First-principles data

* GaLa₃MnS₇ (#173), temp. 300 K: DFT-r2SCAN lattice thermal conductivity 1.8 W/(m K), isotopically pure lattice thermal conductivity 1.8 W/(m K), lattice thermal conductivity in 100 nm grains 1.2 W/(m K), lattice thermal diffusivity 1.1 mm²/s, isochoric heat capacity 1.66 MJ/(m³ K), heat capacity weighted anharmonic linewidth percent of frequency 2.7
* BaCo₂O₇Sn₂ (#12), temp. 300 K: r2SCAN+U lattice thermal conductivity 3.7 W/(m K), isotopically pure lattice thermal conductivity 3.7 W/(m K), lattice thermal conductivity in 100 nm grains 2.8 W/(m K), lattice thermal diffusivity 1.4 mm²/s, isochoric heat capacity 2.71 MJ/(m³ K), heat capacity weighted anharmonic linewidth percent of frequency 4.6
* GeMgSb₂ (#122), temp. 300 K: r2SCAN+rVV10 lattice thermal conductivity (a) 8.0 W/(m K), lattice thermal conductivity (b) 8.0 W/(m K), lattice thermal conductivity (c) 8.1 W/(m K)
* BaGa₂S₂Te₂ (#66), temp. 300 K: r2SCAN+rVV10 lattice thermal conductivity (a) 2.4 W/(m K), lattice thermal conductivity (b) 1.2 W/(m K), lattice thermal conductivity (c) 0.96 W/(m K)
* LaBiSe3 (P21/m), at 300 K: r2SCAN+rVV10 lattice thermal conductivity 1.3 W/(m K), isotopically pure lattice thermal conductivity 1.3 W/(m K), lattice thermal conductivity in 100 nm grains 1.0 W/(m K), lattice thermal diffusivity 0.94 mm²/s, isochoric heat capacity 1.38 MJ/(m³ K), heat capacity weighted anharmonic linewidth percent of frequency 3.1
* La₃O₃Sb (#12), temp. 300 K: DFT-r2SCAN lattice thermal conductivity 2.6 W/(m K), isotopically pure lattice thermal conductivity 2.6 W/(m K), lattice thermal conductivity in 100 nm grains 1.9 W/(m K), lattice thermal diffusivity 1.5 mm²/s, isochoric heat capacity 1.68 MJ/(m³ K), heat capacity weighted anharmonic linewidth percent of frequency 3.2
* CoF₆Pt (#163), temp. 300 K: r2SCAN+U lattice thermal conductivity (a) 5.5 W/(m K), lattice thermal conductivity (b) 5.5 W/(m K), lattice thermal conductivity (c) 7.7 W/(m K)
* AlCoLa₂O₆ (#148), temp. 300 K: r2SCAN+U lattice thermal conductivity (a) 5.0 W/(m K), lattice thermal conductivity (b) 5.0 W/(m K), lattice thermal conductivity (c) 6.7 W/(m K)